| crystal | symmetry | theory | lowest optical phonon at the zone centre (negative if imaginary) [cm⁻¹] |
|---|---|---|---|
| InPS2Se2 | C2 | PET-MAD-S 1.6 (machine-learned potential) | 51.84 |